{"compound": "the reaction Al(CH3)3F* → Al(CH3)3* + F* on Ru(0001)", "method": "harmonic transition-state theory on optB88-vdW//rev-vdW-DF2", "remark": "the same calculation in rev-vdW-DF2 missed its lab check on barriers; a bond is so stretched that an adsorbate may be little more than its pieces; a pose with a barely broken bond is lower; only an estimate, as no saddle converged", "log10 of the rate constant of the forward reaction in s⁻¹ at 200 °C": -1.4, "log10 of the rate constant of the forward reaction in s⁻¹ at 300 °C": 1.3, "log10 of the rate constant of the forward reaction in s⁻¹ at 400 °C": 3.2}
{"compound": "gaseous W(CO)5(NH3)", "method": "PBE0-D3(BJ)", "molecular dipole moment [D]": 6.66, "HOMO energy, E_HOMO [eV]": -6.26, "calculated ε_LUMO − ε_HOMO [eV]": 4.15, "ZPE [kJ mol⁻¹]": 212.3, "standard entropy S° at 298 K [J/(mol K)]": 493, "harmonic wavenumber of the most intense infrared absorption [cm⁻¹]": 2043}
{"compound": "fcc Cu(111) / D022 Al3Ta(112) junction", "system": "bottom-to-top order, 15:3 surface-cell match, maximum strain 2.4%, 11° twist between close-packed rows of successive crystals", "method": "LAK + Landauer transport", "remark": "the same calculation in r2SCAN missed its lab check on sharp joins of pure metals; an idealized interface; sensitive to the cell, as the crystal has few channels", "area-normalized resistance [fΩ m²]": 6.04, "average electron reflection coefficient, incident from the bottom Cu [%]": 91.0, "mean electron reflection probability for incidence from the upper Al₃Ta [%]": 29.9, "area-normalized Landauer conductance [×10¹⁵ S/m²]": 0.1001}
{"compound": "wurtzite-type Ga₀.₇₅Sc₀.₂₅N with boron substituted on 16.7% of the cation sites", "system": "zero pressure, one Ga₂₈Sc₁₂B₈N₄₈ SQS", "method": "r²SCAN+rVV10", "remark": "not checked against measurements", "lattice constant a [angstrom]": 3.176, "unit-cell dimension along the c axis [angstrom]": 5.037}
{"compound": "hydroxylated monoclinic HfO₂(1̄11) surface (2.3 terminal OH/nm², 2.3 bridging OH/nm²)", "system": "O atom (bonded to C, and to Hf of the surface) of intact adsorbed butanal, areal coverage of 0.76 per square nanometer", "method": "PBEsol ΔSCF on r²SCAN+rVV10 geometries", "remark": "not checked against measurements; a bond of the surface opens", "core-level O 1s binding-energy shift (relative to O bonded to C in gaseous butanal) [eV]": -2.54}
{"compound": "HNMe2 adsorbed on a free monolayer of WSe2", "system": "intact molecule, surface coverage 0.66 nm^-2", "method": "RPBE-D3//r²SCAN+rVV10", "remark": "not checked against measurements", "electronic adsorption energy ΔE_ads, exothermic negative [eV]": -0.39}
{"compound": "oxidation of the Ge–H bond in Ge(OH)₃-H by H₂O₂ in aqueous solution", "system": "3 more waters included explicitly, 1 mol dm⁻³ etchant, oxidation proceeds stepwise", "method": "LC-ωPBE-D3(BJ)/SMD//B3LYP-D4", "remark": "this method missed its lab check; ωB97M-V's barriers for Ge and SiGe are far above those from measured etch rates", "effective activation Gibbs energy at 25 °C (maximum rise above the lowest preceding minimum, reactants included) [kJ mol⁻¹]": 164.1, "log10 of the pseudo-first-order Eyring rate constant per bond in s⁻¹ at 25 °C and 1 mol/L etchant": -16.0}
{"compound": "wurtzite ZnO", "space_group": "P63mc", "system": "interstitial H next to interstitial H, charge 0, C3v symmetry", "method": "r2SCAN", "H–H bond length at the defect [angstrom]": 0.740, "net μ_spin [Bohr magnetons]": 0}
{"compound": "aqueous-phase oxidation of the germanium–hydrogen bond of GeH(GeH₃)F-H, a cluster representing germanium, by peroxyacetic acid", "system": "3 more waters included explicitly, 1 mol dm⁻³ etchant, oxidation proceeds stepwise", "method": "PBE0-D3(BJ)/SMD//B3LYP-D4", "remark": "this method missed its lab check; the change with temperature is unreliable; B3LYP-D4 and ωB97M-V disagree, so the saddle may be misplaced; ωB97M-V's barriers for Ge and SiGe are far above those from measured etch rates", "log10 of the pseudo-first-order Eyring rate constant per bond in s⁻¹ at 80 °C and 1 mol/L etchant": -4.1}
{"compound": "gas-phase dissociative ionization e⁻ + YCl2(OMe) → YCl(OMe)⁺ + Cl + 2 e⁻", "method": "r²SCAN-D4//ωB97X-D3(BJ)", "remark": "not checked against measurements", "thermochemical threshold at 0 K [eV]": 11.22}
{"compound": "clean silicon (001) surface with a 2×1 reconstruction", "system": "reaction PH3(g) → PH2* + H* (dissociative adsorption; PH2 goes to the Si atom and H to the C atom) at the two atoms of one dimer (bare Si and bare C), cell cross-section 2.36 nm² parallel to the surface", "method": "HSE06-D3(BJ)//r²SCAN+rVV10", "remark": "r2SCAN+rVV10 missed its lab check on barriers; the adsorbed state is at another site", "E_a (relative to the adsorbed state) [eV]": 1.02}
{"compound": "metal-ferroelectric-metal stack of (001)-oriented P4mm PbTiO₃ and Al(001) electrodes at zero bias", "system": "17 cation planes thick, ending in TiO2, fcc Al strained to fit the film, abrupt single-domain model, planes counted from the interface that the polarization points away from", "method": "r²SCAN+rVV10", "remark": "not checked against measurements", "DOS(E_F) of cation plane 13 [per eV per cation]": 0.53, "DOS(E_F) of cation plane 14 [per eV per cation]": 0.0064, "DOS(E_F) of cation plane 15 [per eV per cation]": 0.71, "DOS(E_F) of cation plane 16 [per eV per cation]": 0.024, "DOS(E_F) of cation plane 17 [per eV per cation]": 0.65}
{"compound": "polar Pca2₁ phase of HfO₂ with 3.12 cat.% Ba and compensating vacancies on 1.56% of O sites", "system": "(001) film, biaxial strain ε = -2%, one quasi-random cation arrangement in a Hf₃₁BaO₆₃ cell", "method": "r²SCAN+rVV10", "effective coordination number of barium": 6.9, "average length of bonds to Ba [angstrom]": 2.573, "effective coordination number of hafnium": 6.7, "average length of bonds to Hf [angstrom]": 2.113, "effective coordination number of oxygen": 3.3, "average length of bonds to O [angstrom]": 2.113}
{"compound": "amorphous multicomponent oxide with In, Ga and Zn cations in a mole ratio of 4:1:1", "system": "O atom (neighbours In at 2.10 Å (which has 5 O), In at 2.17 Å (6 O), In at 2.18 Å (4 O), In at 2.42 Å (6 O); 2.59 Å from the defect) at interstitial H (charge -1; as H on metal; nearest metals In at 1.9 Å, In at 2.0 Å, Ga at 2.8 Å, In at 3.0 Å and In at 3.1 Å)", "method": "HSE06 ΔSCF on r²SCAN geometries", "remark": "not checked against measurements; a learned potential made the glass; usually not the lowest form at this charge; without the cell's charged background, about 0.2 eV higher per unit of positive charge", "ΔBE(O 1s) relative to the O mean in the defect-free film [eV]": -0.59}
{"compound": "Mo(111) with adsorbed C₆H₆", "method": "optB88-vdW//rev-vdW-DF2", "remark": "the same calculation in rev-vdW-DF2 missed its lab check on binding energies", "harmonic ΔG_ads at 200 °C, 10 Pa [eV]": -0.65, "harmonic ΔG_ads at 300 °C, 10 Pa [eV]": -0.40, "harmonic ΔG_ads at 400 °C, 10 Pa [eV]": -0.15}
{"compound": "β-Si3N4(0001) with 6.0 OH and 6.0 NH per nm²", "system": "etch step (*N)2(*NH)Si(OH) + HCl(g) → (*N)(*NH)SiCl(OH) + *NH (HCl breaking the Si-N back bond (to *N)), 1.50 nm² cell", "method": "HSE06-D3(BJ)//r²SCAN+rVV10", "remark": "r2SCAN+rVV10 missed its lab check on barriers; the surface is metastable, as it has a lower form", "forward barrier from the adsorbed state [eV]": 2.98, "barrier height relative to the separated reactants [eV]": 2.63, "activation energy E_a of the reverse reaction from an intermediate [eV]": 2.48}
{"compound": "the aqueous cleavage of the Si-N bond of Si(NH2)3-NHSiH3 (a cluster model of silicon nitride) by water (helped by H2SO4)", "system": "3 further explicit waters, etchant at 1 mol/L, its parts already together, associative path", "method": "r²SCAN-D4/SMD//B3LYP-D4", "remark": "this method missed its lab check", "free energy of the fourth transition state (forming the Si–O bond) with respect to the isolated reactants at 25 °C [kJ mol⁻¹]": -69.0, "Gibbs free energy of the fourth intermediate (adduct) relative to the separated reactants at 25 °C [kJ mol⁻¹]": -104.2, "Gibbs free energy at 25 °C of adduct intermediate Int5 referenced to the infinitely separated reactants [kJ mol⁻¹]": -114.7, "Gibbs free energy change ΔG from the free reactants to the 6th intermediate (adduct) at 25 °C [kJ mol⁻¹]": -135.1, "Gibbs energy of the seventh transition state relative to the separated reactants (Si-N breaks, 25 °C) [kJ/mol]": -107.1, "relative Gibbs energy of the post-reaction complex (25 °C, separated reactants as zero) [kJ mol⁻¹]": -135.9}
{"compound": "clean (111) facet of Cu", "system": "reaction Ru(EtCp)2 → C14H17Ru* + H* (by C-H scission; Ru(EtCp)2 = bis(ethylcyclopentadienyl)ruthenium) at a full inhibitor layer of butylamine (bound by BuNH2 → C4H10N* + ½ H2; 6.1 per nm²), less one molecule per cell,, cell footprint 1.48 nm²", "method": "rev-vdW-DF2//r²SCAN+rVV10", "remark": "not checked against measurements; an unconfirmed saddle", "TS energy relative to separated reactants [eV]": 1.81, "activation energy E_a referenced to the adsorbed state [eV]": 2.49, "change in transition-state energy on inhibition, inhibited minus uninhibited, most favourable site on each surface [eV]": 1.47}
{"compound": "antiparallel bilayer of SnS2 with its upper layer shifted 1/6 of the cell's long diagonal from AbC CbA stacking", "system": "at +2% biaxial strain, sites lettered from the bottom, anions in capitals, AbC AcB is at 1/3", "method": "r²SCAN+rVV10", "remark": "not checked against measurements", "stacking energy with respect to AbC AcB [meV per unit cell]": 53.71, "interlayer distance between facing atomic planes [angstrom]": 3.493, "electrostatic potential offset between vacuum plateaus (top minus bottom) [mV]": 0.8}
{"compound": "BaIrIn2", "space_group": "Cmcm", "system": "r2SCAN structure, axes a < c < b", "method": "r²SCAN + spin-orbit coupling", "average Fermi velocity [×10⁵ m/s]": 5.01}
{"compound": "the gas-phase dissociative ionization e⁻ + BH2(OSiMe3) → BH(OSiMe3) + H⁺ + 2 e⁻", "method": "B2GP-PLYP-D3(BJ)//ωB97X-D3(BJ)", "remark": "not checked against measurements", "thermochemical threshold at 0 K [eV]": 17.85}
{"compound": "SiGe", "space_group": "F4̄3m", "system": "Si recoil, PKA bonded to 4 Ge, 144-atom supercell, 0 K, recoil along [1 1 0.17], 28° from the direction to a bonded neighbor, impact parameter 0.5 Å relative to the Si atom 3.9 Å ahead", "method": "r²SCAN molecular dynamics", "maximum kinetic energy of any atom other than the PKA at a recoil energy of 6.91 eV [eV]": 2.0, "maximum kinetic energy of any atom other than the PKA at a recoil energy of 8.29 eV [eV]": 2.4, "maximum kinetic energy of any atom other than the PKA at a recoil energy of 9.95 eV [eV]": 2.8, "maximum kinetic energy of any atom other than the PKA at a recoil energy of 11.9 eV [eV]": 3.3, "maximum kinetic energy of any atom other than the PKA at a recoil energy of 14.3 eV [eV]": 3.8, "maximum kinetic energy of any atom other than the PKA at a recoil energy of 17.2 eV [eV]": 4.5}
{"compound": "cyclo[CH2CH2CH2CHCHCH] adsorbed on N/Ti-terminated TiN(100)", "method": "RPBE//rev-vdW-DF2", "remark": "the same calculation in rev-vdW-DF2 missed its lab check", "formation energy relative to CH₄(g) and H₂(g) [eV]": 6.92}
{"compound": "an isolated pair of neutral Pt and Hg atoms", "system": "lowest electronic state found, positive if the Hg end is positive", "method": "scalar-relativistic r²SCAN", "μ at 1 Å separation [D]": -0.62, "μ at 1.1 Å separation [D]": -1.30, "μ at 1.2 Å separation [D]": -1.00, "μ at 1.3 Å separation [D]": -1.39, "μ at 1.4 Å separation [D]": -0.50, "μ at 1.5 Å separation [D]": 0.04}